DFT results

| compound | space group | method | result |
|---|---|---|---|
| Ti3Pt12Cu | P4/mmm | LDA | electronic density of states near the Fermi level (within about 0.4 eV) 0.592 states/eV per atom |
| monoclinic FeBi2F8 | #12 | PBEsol+U+SOC | maximum local spin moment 3.798 μB; maximum absolute m_orb over all atomic sites 0.076 μB |
| rhombohedral SrSiF | #166 | PBEsol | E_f -2.13 eV per atom |
| Ag2Zn3Ga3 | R32 | LDA | electronic density of states near the Fermi level (within about 0.2 eV) 0.164 states/eV per atom |